{"formula": "Ni6InSbH2", "sg": "Fm-3m", "case": "treated as non-magnetic", "xc": "r2SCAN", "crystal density [g/cm3]": 9.43, "cohesive energy per atom [eV atom⁻¹]": 3.87, "DOS at EF [per eV per atom]": 0.657}
{"formula": "vacancy-ordered double perovskite Cs2HfCl6", "xc": "TASK", "theoretical TASK lowest direct band gap minus fundamental band gap [eV]": 0.00}
{"formula": "V3Zn2Ga2Al5", "sg": "P4/mmm", "xc": "r2SCAN", "atomic volume [Å3/atom]": 14}
{"formula": "Li4Re4O7SeF16", "sg": "Pm", "xc": "HSE06", "theoretical Eg [eV]": 2.2}
{"formula": "antiperovskite Ti3InN(211) surface", "xc": "PBE", "γ_surf [J m⁻²]": 1.9}
{"formula": "WSe2 containing 10^20.7 Ta atoms/cm³, grown at 400 °C and anion richness 0.55 (0 = anion-poor, 1 = anion-rich)", "xc": "Our DFT code (r²SCAN)", "remark": "an upper limit", "log10 of the number of compensating elementary charges per cm³": 12}
{"formula": "⅓ Br + ⅓ CH3 + ⅓ P on Si(111) at −2% strain", "xc": "PBEsol", "grafting energy E_graft [eV per site]": -0.231}
{"formula": "ZnTe with dopant densities of 10^18.85 cm⁻³ for Li and 10^20.7 cm⁻³ for S after growth at 1000 °C with anion share 0.96", "xc": "VASP (PBEsol with hybrid band edges)", "remark": "in holes, at the solubility limit", "log10 of the maximum achievable doping in cm⁻³": 19.00}
{"formula": "KTiS2", "sg": "R-3m", "xc": "PBE", "magnetization M [μB/atom]": 0.0}
{"formula": "BeAlB3O7", "sg": "P-43m", "xc": "r2SCAN", "atomic volume [Å3/atom]": 8}
{"formula": "Sc3Co2In4", "sg": "P-6", "xc": "r2SCAN", "crystal density [g/cm3]": 6.86, "E_compound − E_competing phases [meV/atom]": 14, "cohesive energy per atom [eV atom⁻¹]": 3.86, "DOS at EF [per eV per atom]": 0.43}
{"formula": "La2AgIn", "sg": "Fm-3m", "case": "(111) surface", "xc": "PBE", "work function [eV]": 3.0}